DFT results

1. hydroxylated monoclinic HfO2(001), with 7.6 bridging OH per nm², Hf atom (in C6H16HfN2; bonded to 2 N, and to 3 O of the surface) of the adsorbed product of the step O-H* + O-Hf(NEtMe)3* → (O)2Hf(NEtMe)2* + HNEtMe (earlier: Hf(NEtMe)4 binds at O-H and loses NEtMe as HNEtMe), coverage 0.95 per nm²: HSE06 ΔSCF on r2SCAN+rVV10 geometries (remark: its lab check passed, but had no case like this; the product may have lower forms; less sure for a transition metal in a compound) Hf 4f7/2 binding energy shift relative to the substrate peak -0.53 eV